orthorhombic yttrium orthoferrite [#62], on the r2SCAN+U structure by CAM-B3LYP => computed minimum direct band gap 6.74 eV [experimental value: band gap 2.58 eV]
cubic yttrium oxide [#206], on the r2SCAN structure by evGW0 => computed minimum direct band gap 6.46 eV [experimental value: band gap 5.8 eV]